Simulation summary

Q: What does one-shot HSE06 on r²SCAN+rVV10 orbitals and geometries give for a free-standing (111) film of 5 cation layers cut from monoclinic (P21/c) ZrO2 (with 4 H2O taken up on each face per 49 Å² cell) (remark: this method missed its lab check; sensitive to the arrangement of H; the k-mesh can miss a band edge)?
A: The ionisation energy (from the bulk band edge, mean of both faces) is 7.13 eV.

Q: What does ωB97M-V//r²SCAN+rVV10 give for the etch step *Ti + *OH + HF(g) → *Ti-F + H2O(g) (HF turning OH into H2O; once the site has reacted with 1 HF) on bare anatase TiO$_{2}$(001) (1.28 nm^2 surface supercell) (remark: not checked against measurements; a barrierless path may exist; a better way to the gas may need less; a higher saddle may lie on the way; no saddle was found)?
A: The activation barrier (from the start of the path) is 1.75 eV.

Q: What does optB88-vdW//rev-vdW-DF2 give for MoI adsorbed on Mo(111) (remark: the same calculation in rev-vdW-DF2 missed its lab check)?
A: The formation energy (against Mo(s), HI(g) and H2(g)) is -2.36 eV.

Q: What does scalar-relativistic PBE0 give for a single gas-phase pair of neutral He and Os atoms (state: lowest found, energy reference: free atoms) (remark: not checked against measurements; lacks spin-orbit coupling, which matters here)?
A: The interaction energy (2 Å apart) is 0.648 eV, the interaction energy (2.2 Å apart) is 0.418 eV, the interaction energy (2.4 Å apart) is 0.266 eV, the interaction energy (2.6 Å apart) is 0.166 eV, the interaction energy (2.8 Å apart) is 0.099 eV and the interaction energy (3 Å apart) is 0.056 eV.

Q: What does r²SCAN with semicore states give for an In atom (bonded to 5 O at 2.04 to 2.18 Å) in amorphous In-Ga-Zn oxide (In:Ga:Zn = 10:1:1) (defect-free, quenched sample 3) (remark: such values missed their lab check, which had only other elements; a learned potential made the glass)?
A: The quadrupole coupling C_Q of ¹¹⁵In is 253 MHz.

Task: estimate the r²SCAN-D4/SMD//B3LYP-D4 with 12 explicit outer waters result for the aqueous-phase ligand exchange [Bi(H$_{2}$O$_{2}$)(OH)(H$_{2}$O)$_{4}$]²⁺ + HO$_{2}$⁻ → [Bi(HO$_{2}$)$_{2}$(H$_{2}$O)$_{4}$]⁺ + H$_{2}$O (ligand, in any protonation state: peroxide) (remark: the same calculation in ωB97M-V/SMD missed its lab check; the method's mean absolute error on like measurements is 1.9 log units).
Answer: log10 of the binding constant at 25 °C 6.8

Q: What does ωB97M-V//ωB97X-D3(BJ) give for the gas-phase electron-impact dissociative ionization CHFCl$_{2}$ + e⁻ → F⁺ + CHCl$_{2}$ + 2e⁻?
A: The thermochemical threshold energy at 0 K is 22.08 eV.

Q: What does r²SCAN with semicore states give for a Ga atom (bonded to 5 O at 1.87 to 2.15 Å) in amorphous oxide of In and Ga in the atomic ratio 3:1 (non-defective cell, melt-quench realization 1) (remark: such values missed their lab check; a learned potential made the glass)?
A: The quadrupole coupling C_Q of ⁷¹Ga is -10.0 MHz.

Task: estimate the r²SCAN+rVV10 + harmonic transition-state theory on rescaled rev-vdW-DF2 geometries and vibrations result for diffusion of B toward the bulk at the Co/Si-terminated CoSi(100) surface (B areal density 1.3 nm⁻², initial state: most stable surface site, final state: most stable subsurface site no deeper than 2.15 Å) (remark: not checked against measurements; the slab may have a lower magnetic state; run without spin, though it may be magnetic).
Answer: log10 of the rate constant in s⁻¹ (200 °C) 4.5, log10 of the rate constant in s⁻¹ (300 °C) 6.0 and log10 of the rate constant in s⁻¹ (400 °C) 7.0

Task: estimate the one-shot HSE06 on r²SCAN+rVV10 orbitals and geometries result for an unsupported 6-cation-layer HfO$_{2}$ (001) slab cleaved from the tetragonal P42/nmc phase (orientation given for a 3.6 × 3.6 × 5.2 Å bulk cell, each surface with 1 NH in place of 1 O per 25 Å²) (remark: not checked against measurements; it may have no barrier to the lower form; only metastable).
Answer: surface energy (mean of both faces, relative to the crystal and free NH3 and H2O at 0 K) 1.94 J/m², energy relative to the bulk monoclinic (P21/c) phase and free NH3 and H2O at 0 K 668.1 meV per cation and energy change from the bare film (per O replaced by NH, taking up NH3 and giving off H2O, negative if favorable) 0.961 eV

Q: What does DD-PBE0 give for F on O's site in amorphous InGaZnO4 (cooled at 3 K/ps) (at an O site originally bonded to Ga at 1.90 Å, Zn at 1.92 Å, Zn at 2.01 Å, In at 2.30 Å, Fermi level at the conduction band minimum, against ½F2 and ½O2) (remark: a learned potential made the glass; not checked against measurements; one site in one model; a lower form of another sort isn't counted)?
A: The formation energy (charge -1) is 1.43 eV.

Q: What does RPBE//rev-vdW-DF2 give for the reaction CH3NC(CH3)N* → CH3CNCH3* + N* on Ru/Si-terminated CsCl-type RuSi(110) (remark: not checked against measurements)?
A: The reaction energy (each species adsorbed separately) is 0.23 eV.